DFT results

Fe2Co3Ni3 (Pmmm)
functional: PBE
net magnetization: 1.52 μB/atom

MgZnSe2 (11-20) surface (R3m), 10.2 Å thick
functional: PBEsol+D3(BJ)
remark: doubtful: it includes the strain energy of another functional's geometry
surface energy: 0.67 J/m²

Ga8PN5As2 (Imm2)
functional: PBE
density of states within about 0.4 eV of the Fermi energy: 0.089 states/eV per atom

Au (Fm-3m), (111) surface, 7.0 Å film
functional: PBE+SOC
calculated bandgap: 0.00 eV
expt.: bulk Au (Fm-3m): band gap 0 eV (a metal, no gap)

platinum ditelluride, 2D sheet
functional: r2SCAN
electron affinity: 4.07 eV

NiH (Fm-3m)
functional: PET-OMat-S (machine-learned potential)
ΔE_f: -0.05 eV atom⁻¹
expt.: formation enthalpy -4.4 kJ/mol

PdGa5 (I4/mcm), neutral Ga vacancy (9-fold site), 24-atom cell
functional: PBEsol
remark: doubtful
density of states within about 0.4 eV of the Fermi energy: 0.310 states/eV per atom

CdHgSSe (11-20) surface (R3m), 8.5 Å thick
functional: PBEsol
valence band maximum below the vacuum level: 5.64 eV

SnGe2Si3N8 (C2), substitutional Ga on the Si site (Ga_Si) (site 1 of 2), substitution level 1/6
functional: PBEsol
total magnetization of the cell: 0.998 Bohr magnetons
max. atomic spin moment m_s: 0.144 Bohr magnetons

BiSbSTe2 (R3m)
functional: LDA (VWN)
calculated bandgap: 0.16 eV

2H-aluminum phosphide
functional: PBEsol
ΔE_f: -0.58 eV atom⁻¹
expt.: AlP (F-43m): formation enthalpy -39.8 kcal/mol (298 K)

Ag2Al3 (001) surface (C2/m), 5.0 Å thick
functional: RPBE
density of states within about 0.2 eV of the Fermi energy: 0.432 states/eV per atom